{"compound": "an antiparallel bilayer of ZrS2 on H-MoTe2 in AbA CbA stacking", "system": "sites lettered from the bottom, anions in capitals, strained to a common lattice", "method": "optB86b-vdW", "remark": "not checked against measurements; rough, as the gap is nearly or fully closed", "calculated band gap [eV]": 0.01}
{"compound": "ferroelectric orthorhombic (Pca2_1) Hf0.5Zr0.5O2(001) sandwiched between short-circuited Si-terminated WSi2(001) electrodes", "system": "8 cation planes thick, ordered alloy, tetragonal WSi2 strained to fit the film, abrupt single-domain model, polarization counted from cubic fluorite", "method": "TASK on r2SCAN+rVV10 geometries", "remark": "not checked against measurements", "out-of-plane electric field in the film (negative when opposite to the polarization) [MV/cm]": 4.1}
{"compound": "reaction Ir(cod)(Cp)* → Ir(Cp)* + cod* on Ir(211)", "system": "cod: 1,5-cyclooctadiene", "method": "harmonic transition-state theory on rev-vdW-DF2", "remark": "this method missed its lab check on barriers; a lower path, on which other bonds change too, may exist; only an estimate, as no saddle converged", "log10 k_fwd (s⁻¹) at 200 °C": -26.4, "log10 k_fwd (s⁻¹) at 300 °C": -19.1, "log10 k_fwd (s⁻¹) at 400 °C": -14.0, "log10 of the reverse rate constant in s⁻¹ at 300 °C, per site at unit coverages": -50.0, "log10 of the reaction probability per incident gas molecule at 300 °C": -18.6}
{"compound": "the gas-phase reaction Ru(EtCp)(dmpd) + Si(OH)(NH2)3 → Ru(OSi(NH2)3)(dmpd) + EtCpH", "system": "second reactant: a molecular model of a silanol on nitride; surface modeled: silicon nitride; EtCpH: 1-ethylcyclopentadiene, dmpd: 2,4-dimethylpentadienyl", "method": "ωB97X-D3(BJ)", "internuclear separation of the reacting Ru–C bond in the first reactant [angstrom]": 2.18, "Ru–C Mayer bond order in the first reactant (reacting bond)": 2.23, "first reactant's Hirshfeld charge on ruthenium [e]": 0.34, "d(H–O) of the reacting bond in the second reactant [angstrom]": 0.96, "MBO of the reacting H–O bond in reactant 2": 0.94}
{"compound": "Si(100)-(2×1), with one F on each dimer atom", "system": "recoil ejection of SiF from the surface, kick 25° from the outward normal at a random open azimuth to the group SiF as a whole, which has 3 Si-Si bonds to the surface and whose Si lies 1.51 Å below the highest atom, 1.18 nm² cell at 0 K, one trajectory after a recoil of 8.762 eV", "method": "r2SCAN molecular dynamics", "force on the SiF group directed back towards the surface at 10.4 fs [eV/Å]": 3.34, "force on the SiF group directed back towards the surface at 20.09 fs [eV/Å]": 4.23, "force on the SiF group directed back towards the surface at 33.67 fs [eV/Å]": 2.30, "force on the SiF group directed back towards the surface at 52.88 fs [eV/Å]": 1.28, "force on the SiF group directed back towards the surface at 70.94 fs [eV/Å]": 0.91, "force on the SiF group directed back towards the surface at 95.08 fs [eV/Å]": 0.63}
{"compound": "MoCl4/Mo5Si3(110) (Si-terminated)", "method": "detailed balance with unit sticking on RPBE//rev-vdW-DF2", "remark": "the same calculation in rev-vdW-DF2 missed its lab check on binding energies; a bond is so stretched that an adsorbate may be little more than its pieces; some starts fell apart, so it may be short-lived", "log10(kd/s⁻¹) for desorption at 200 °C": 0.8, "log10(kd/s⁻¹) for desorption at 300 °C": 3.9, "log10(kd/s⁻¹) for desorption at 400 °C": 6.0}
{"compound": "methylated amorphous SiO2 (a model of SiOCH), with 2.8 Si-CH3 and 1.4 OH per nm²", "system": "reaction [C4H12NSi]* + Ru(chd)(CO)3 → [C4H12NSi]Ru(chd)(CO)2* + CO (Ru(chd)(CO)3 = tricarbonyl(1,3-cyclohexadiene)ruthenium) at a full inhibitor layer of bis(dimethylamino)dimethylsilane (bound by SiMe2(NMe2)2 + H* → SiC4H12N* + C2H7N; 0.7 per nm²), 1.45 nm² cell", "method": "r2SCAN+rVV10", "remark": "not checked against measurements; an unconfirmed saddle; one patch of a glass that a learned potential made; the slab may have a lower form", "energy of the transition state with respect to the separated reactants [eV]": 1.28, "activation energy from the adsorbed state [eV]": 1.91}
{"compound": "β-trisilicon tetranitride", "space_group": "P6_3/m", "system": "B_Si–B_Si pair, lowest-energy configuration for each charge state", "method": "r²SCAN", "remark": "the pair may not be bound; not checked against measurements", "lowest diagonal component of the elastic dipole tensor in its principal axes, for charge state -2 and a Fermi level at the valence band edge (positive if it swells the crystal) [eV]": -21.8, "intermediate principal value of the elastic dipole tensor (positive = expansive) for charge state -2, Fermi level at the VBM [eV]": -20.9, "maximum principal elastic dipole, charge -2, EF − E_VBM = 0 (positive for expansion) [eV]": -20.4}
{"compound": "a C dangling bond (backed by three Si) near the interface of SiO2 on 4H-SiC(11-20)", "system": "0.8 Å into the 4H-SiC from interface 2, total charge 0, reaction: C• + H2 → C-H + H", "method": "r2SCAN + harmonic transition-state theory", "remark": "one path at one site in one model; only H's modes are counted; no tunnelling; the same calculation in HSE06 missed its lab check", "forward-rate isotope ratio, H over D, at T = 125 °C": 3.6, "forward-rate isotope ratio, H over D, at T = 400 °C": 2.6, "deuterium kinetic isotope effect (kH/kD) for the backward reaction at 125 °C": 2.5, "deuterium kinetic isotope effect (kH/kD) for the backward reaction at 400 °C": 2.0}
{"compound": "solid Ir(C13H19)(cod) (C13H19 has SMILES C=C(C)[CH-]C1=CCC2CC1C2(C)C)", "system": "molecular crystal, space group P21, 4 formula units per primitive cell", "method": "rev-vdW-DF2", "density [g cm⁻³]": 1.825, "unit cell dimension along the unique axis [angstrom]": 24.117}
{"compound": "copper (Cu)", "space_group": "Fm-3m", "system": "substitutional V (Cu site) at the 1/2⟨110⟩ dislocation of 60° character, b = 1/2⟨110⟩, line direction ⟨110⟩, slip plane (111), defect spacing of 7.6 Å along the line", "method": "RPBE on PBEsol geometries", "remark": "the same calculation in r2SCAN missed its lab check", "Eb to the dislocation, positive if attractive [eV]": 0.11}
{"compound": "zirconium-substituted P21/c HfO2 (50% of cation sites) with the dopants filling adjacent cation planes in turn, the planes stacked along the polar phase's b axis", "system": "fully relaxed Hf16Zr16O64 supercell", "method": "r2SCAN+rVV10", "orientationally averaged static dielectric constant, clamped cell": 18.5, "lowest principal clamped static permittivity ε^S": 15.1, "intermediate principal static dielectric constant (strain-clamped)": 19.3, "largest principal static εr at constant strain": 21.1}
{"compound": "self-trapped holes (a peroxide at charge +2) in amorphous In2O3", "method": "HSE06 (relaxed in HSE06)", "remark": "a learned potential made the glass; not checked against measurements, and a related check on crystals missed", "standard deviation over sites at the top of the valence band of the effective correlation energy U [eV]": 0.30}
{"compound": "gas-phase dissociation AlH3(py)⁺ → AlH2(py)⁺ + H", "system": "py: pyridine", "method": "ωB97M-V//ωB97X-D3(BJ)", "remark": "not checked against measurements", "dissociation energy at 0 K [eV]": 0.25}
{"compound": "gas-phase ion-pair formation e⁻ + SbH2(SMe) → SbH2⁺ + SMe⁻ + e⁻", "method": "r2SCAN-D4//ωB97X-D3(BJ)", "remark": "not checked against measurements", "thermodynamic threshold energy at 0 K [eV]": 9.45}
{"compound": "hydroxylated rutile SnO2(110) at terminal and bridging OH coverages of 4.7 and 4.7 per nm²", "system": "reaction O-GaMe2* + H2O → O-GaMe(OH)* + CH4 (co-reactant's ligand exchange; following O-H* + GaMe3 → O-GaMe2* + CH4; the grafted Ga is bonded to one O and one OH of the surface), cell cross-section 1.29 nm² parallel to the surface", "method": "transition-state theory on r2SCAN+rVV10", "remark": "this method missed its lab check on barriers; sensitive to the slab's thickness", "base-10 logarithm of the rate constant (s⁻¹) at 300 °C, with the adsorbed state as the initial state": 3.1, "base-10 logarithm of the rate constant (s⁻¹) at 400 °C, with the adsorbed state as the initial state": 4.7}
{"compound": "the gas-phase ion-pair formation e⁻ + ZrClBr → ZrCl⁺ + Br⁻ + e⁻", "method": "PBE0-D3(BJ)//ωB97X-D3(BJ)", "remark": "not checked against measurements", "thermodynamic threshold energy at 0 K [eV]": 7.99}
{"compound": "a-InGaZnO (In:Ga:Zn = 2:1:2)", "system": "In atom (bonded to 5 O and 1 H; to 6 O without the defect; 2.31 Å from the defect) at an O vacancy holding one H (charge -1; as H on metal; the missing O was bonded to 2 In, 1 Ga and 1 Zn; nearest metals Zn at 1.9 Å, In at 2.0 Å, In at 2.5 Å, Ga at 2.6 Å and Zn at 3.2 Å)", "method": "r²SCAN", "remark": "such values missed their lab check, which had only other elements; a learned potential made the glass; metals trap two of the electrons, and in HSE06 such forms are almost never as stable as charge +1", "¹¹⁵In quadrupolar coupling constant C_Q [MHz]": 200, "electric-field-gradient (EFG) asymmetry η": 0.47}
{"compound": "4-layer stack of H-MoTe2 in AbA CaC AcA CbC stacking", "system": "stacking sequence read from the bottom up, capital letters denote anions", "method": "HSE06 on r2SCAN+rVV10 geometries", "remark": "not checked against measurements", "valence-band maximum (VBM) at Γ vs. vacuum above the slab [eV]": -5.186, "proportion of the valence-band-edge state localised in layer 1 from the bottom [%]": 10, "proportion of the valence-band-edge state localised in layer 2 from the bottom [%]": 40, "proportion of the valence-band-edge state localised in layer 3 from the bottom [%]": 40, "proportion of the valence-band-edge state localised in layer 4 from the bottom [%]": 10, "vacuum-aligned CBM at fractional position 0.60 along Γ→K (top-side vacuum reference) [eV]": -3.847}
{"compound": "bare Ru(0001)", "system": "reaction Mo(NMe2)4 → Mo(NMe2)3* + NMe2* (Mo(NMe2)4 = tetrakis(dimethylamido)molybdenum), 1.01 nm² cell", "method": "r2SCAN+rVV10", "remark": "not checked against measurements", "adsorbed-product state energy with respect to the isolated reactants [eV]": -5.26}
{"compound": "wurtzite GaN", "space_group": "P63mc", "system": "vacancy of Ga next to a vacancy of N, charge +2, spin 1, about Cs symmetry, nucleus: Ga with 4 N at 1.89 to 1.98 Å, 3.29 Å from the atom with the most spin, mean of 2 alike", "method": "PBEsol on HSE06 geometries", "e²qQ/h for ⁶⁹Ga [MHz]": -17.5, "integrated spin magnetization in the atom's Voronoi volume [electrons]": 0.001}
{"compound": "N + K system (two neutral atoms in free space)", "system": "lowest-energy state found, with respect to the isolated atoms", "method": "scalar-relativistic r2SCAN", "remark": "not checked against measurements", "interatomic potential energy U(r) at r = 0.8 Å [eV]": 71.67, "interatomic potential energy U(r) at r = 0.9 Å [eV]": 41.01, "interatomic potential energy U(r) at r = 1 Å [eV]": 23.91, "interatomic potential energy U(r) at r = 1.1 Å [eV]": 14.39, "interatomic potential energy U(r) at r = 1.2 Å [eV]": 9.053, "interatomic potential energy U(r) at r = 1.3 Å [eV]": 5.983}
{"compound": "dissociative electron capture by gaseous B2(OH)4 to give HOB(OH)B(O)OH + H⁻", "system": "parent molecule: tetrahydroxydiboron", "method": "B2GP-PLYP-D3(BJ)//ωB97X-D3(BJ)", "remark": "not checked against measurements", "thermodynamic threshold energy at 0 K [eV]": 4.06}
{"compound": "amorphous In-Ga-Zn oxide (In:Ga:Zn = 5:1:3)", "system": "O atom (bonded to 2 In and 2 Zn; 2.66 Å from the defect) at an O vacancy holding one H (charge +1; as H on metal; the missing O was bonded to 2 In and 1 Zn; nearest metals In at 2.1 Å, In at 2.1 Å, Zn at 2.2 Å, In at 3.2 Å and Zn at 3.2 Å)", "method": "LAK on r2SCAN geometries", "remark": "such values missed their lab check; a learned potential made the glass", "NQCC C_Q for ¹⁷O [MHz]": 3.23}
{"compound": "an O vacancy near the interface of amorphous HfO2 on amorphous InGaZnO4", "system": "1.0 Å into the amorphous InGaZnO4 from interface 1, total charge +2, reaction: H in the O vacancy + H on a nearby anion → the vacancy + H2", "method": "HSE06", "remark": "one path at one site in one model; not checked against measurements", "forward energy barrier [eV]": 2.21, "back-reaction barrier, Eb,rev [eV]": 0.60, "ΔE_rxn [eV]": 1.61}
{"compound": "boron nitride (BN)", "space_group": "F-43m", "system": "Va_N, charge 0, spin 1/2, about D2d symmetry, nucleus: N with 4 B at 1.53 to 1.56 Å, 1.53 Å from the atom with the most spin, mean of 8 alike", "method": "PBEsol on HSE06 geometries", "isotropic ¹⁴N hfcc [MHz]": 5.57, "axial part b of the ¹⁴N hyperfine interaction (A∥ = a_iso + 2b) [MHz]": 0.91, "¹⁴N quadrupole coupling constant e²qQ/h [MHz]": 0.21, "integrated spin magnetization in the atom's Voronoi volume [electrons]": 0.016}
{"compound": "a-InGaZnO (In:Ga:Zn = 1:1:4)", "system": "O atom (bonded to 1 In, 1 Ga and 1 Zn; 3.23 Å from the defect) at an O vacancy holding one H (charge +1; as H on metal; the missing O was bonded to 2 Ga and 1 Zn; nearest metals Zn at 1.9 Å, Ga at 1.9 Å, Ga at 1.9 Å, Ga at 3.2 Å and Ga at 3.4 Å)", "method": "r²SCAN", "remark": "such values missed their lab check; a learned potential made the glass", "NQCC C_Q for ¹⁷O [MHz]": 5.39, "electric-field-gradient (EFG) asymmetry η": 0.10}
{"compound": "Al(dmap)I2 adsorbed on Al/Ni-terminated NiAl(110)", "system": "dmap: 1-dimethylamino-2-propoxide", "method": "rev-vdW-DF2", "remark": "this method missed its lab check; a bond is so stretched that an adsorbate may be little more than its pieces; some starts fell apart, so it may be short-lived", "E_ads (negative if bound) [eV]": -1.75, "formation energy (against Al(s), CH4(g), H2O(g), NH3(g), HI(g) and H2(g)) [eV]": -0.97}
{"compound": "S at the Ir(111)/α-Al2O3(0001) coincidence interface with Al-terminated α-Al2O3", "system": "one solute atom per 0.77 nm², with Al2O3 strained -1.1% and -1.1% to fit a 3:1 surface-cell match at 30° rotation", "method": "r²SCAN", "remark": "not checked against measurements; an idealized interface, with no sites tried inside the Al2O3; the cell's two interfaces act on each other across the thin layer", "impurity segregation energy from substitutional solution in bulk iridium, energetically most favourable site (negative if bound) [eV]": -1.48}
{"compound": "indium monophosphide (InP)", "system": "H_P, charge state +2, off-center H, free-carrier scattering neglected, defect concentration 1×10²⁰ cm⁻³", "method": "r2SCAN + T-matrix and Boltzmann transport", "remark": "this method missed its lab check on dopants that give free carriers; the defect's scattering is probably a little low", "defect contribution to the mean phonon scattering rate at 0.5 THz [ns⁻¹]": 0.35, "defect contribution to the mean phonon scattering rate at 1 THz [ns⁻¹]": 12, "defect contribution to the mean phonon scattering rate at 1.5 THz [ns⁻¹]": 120, "defect contribution to the mean phonon scattering rate at 2 THz [ns⁻¹]": 74, "defect contribution to the mean phonon scattering rate at 3 THz [ns⁻¹]": 82}
{"compound": "an isolated pair of neutral H and Na atoms", "system": "lowest electronic state found, relative to the separate atoms", "method": "scalar-relativistic Hartree-Fock", "remark": "not checked against measurements", "interatomic potential energy U(r) at r = 0.25 Å [eV]": 182.7, "interatomic potential energy U(r) at r = 0.3 Å [eV]": 120.8, "interatomic potential energy U(r) at r = 0.35 Å [eV]": 83.17, "interatomic potential energy U(r) at r = 0.4 Å [eV]": 59.51, "interatomic potential energy U(r) at r = 0.45 Å [eV]": 44.19, "interatomic potential energy U(r) at r = 0.5 Å [eV]": 34.00}
{"compound": "HfO2 in the polar orthorhombic Pca2_1 structure with Al replacing 12.5% and Si replacing 6.25% of the cations, charge-balanced by vacancies on 3.12% of the O sites", "system": "zero external stress, one Hf26Al4Si2O62 SQS supercell, one domain, index 1 for the long axis and 3 for the polar axis, pointing along P relative to fluorite", "method": "r2SCAN+rVV10", "remark": "not checked against measurements", "piezoelectric stress constant e33 [C/m2]": -1.68, "piezoelectric stress constant e31 [C/m2]": -0.99, "piezoelectric stress constant e32 [C/m2]": -1.50, "piezoelectric stress constant e15 [C/m2]": -0.22, "piezoelectric stress constant e24 [C/m2]": 1.03}